First-principles data

When a NbC contact on N-terminated diamond(110) is calculated with r2SCAN with HSE06 band edges (remark: this method failed its lab check), the electron barrier is 1.67 eV and the hole barrier is 3.62 eV.
When the In$_{0.4375}$Al$_{0.5625}$As$_{0.0625}$P$_{0.9375}$/In$_{0.3125}$Ga$_{0.6875}$P$_{0.6875}$Sb$_{0.3125}$ heterojunction, coherently strained to (001)-oriented GaAs is calculated with HSE06 + SOC, the electron barrier from the first layer into the second is 0.107 eV, the hole barrier from the first layer into the second is -1.047 eV, the theoretical first layer's gap is 2.147 eV and the theoretical second layer's gap is 1.207 eV.